Computed values

The reaction O-H* + MoCp2H2 → O-MoH2(C5H5)* + CpH (MoCp2H2 = bis(cyclopentadienyl)dihydridomolybdenum) on methylated a-SiO2 (SiOCH model) with 2.8 Si-CH3 and 1.4 OH per nm² (in-plane cell area 1.45 nm²) was studied in r2SCAN+rVV10 (remark: one patch of a glass that a learned potential made; the slab may have a lower form), where its final-state (FS) bond length of the new Mo–O bond equals 1.89 angstrom.